ilmenite-type CaPbO3 by SevenNet-0 (machine-learned potential) → elastic tensor component C44 39.54 GPa, Voigt-Reuss-Hill Poisson ratio ν_VRH 0.319, aggregate compressional wave velocity VP 4.808 km s⁻¹, S-wave velocity of the polycrystalline material 2.478 km s⁻¹, elastic-constant Debye temperature TD 334.6 K